Computed values

Q: What does r²SCAN+rVV10 give for K1 Ni3 Si6 (space group No. 164)?
A: The density is 4.05 g/cm³, the energy above competing phases is 28 meV/atom, the cohesive energy is 4.77 eV/atom and the states at Fermi level is 0.26 per eV per atom.

Experimentally, OsSbTe (P21/c) has a density of 10.96 g/cm³ (arsenopyrite type, 298 K, X-ray density).
Task: estimate the r²SCAN+rVV10 result for OsSbTe (space group P21/c).
Answer: density 10.88 g/cm³, energy above competing phases -15 meV/atom and cohesive energy 4.77 eV/atom

Q: What does r²SCAN give for C3 Mn1 Re4 (space group No. 187)?
A: The density is 16.01 g/cm³, the energy above competing phases is 90 meV/atom, the cohesive energy is 7.02 eV/atom and the states at Fermi level is 0.27 per eV per atom.

Task: estimate the r²SCAN+rVV10 result for Cl2 F14 W3 (space group No. 2).
Answer: density 4.67 g/cm³, energy above competing phases 36 meV/atom and cohesive energy 4.70 eV/atom

Q: What does r²SCAN give for ScNbN2 (space group P63/mmc)?
A: The density is 6.38 g/cm³, the energy above competing phases is -107 meV/atom and the cohesive energy is 6.87 eV/atom.

Task: estimate the r²SCAN result for Gd2 Hf1 O5 (space group No. 62).
Answer: density 8.09 g/cm³, energy above competing phases 49 meV/atom and cohesive energy 7.31 eV/atom

Q: What does r²SCAN give for As2 Ca1 Cu1 Y1 (space group No. 186)?
A: The density is 5.19 g/cm³, the energy above competing phases is 25 meV/atom and the cohesive energy is 4.44 eV/atom.

Experimentally, Nb2O5 (phase not stated) has a density of 4.47 g/cm³.
Task: estimate the rev-vdW-DF2 result for niobia (space group No. 59).
Answer: density 4.47 g/cm³ and energy above competing phases 22 meV/atom